{"formula": "AlCa2Ge2", "sg": "P4/mbm", "xc": "DFT (r2SCAN)", "reflectivity (450 nm) [%]": 47, "reflectivity (550 nm) [%]": 47, "reflectivity (633 nm) [%]": 49, "reflectivity (650 nm) [%]": 47}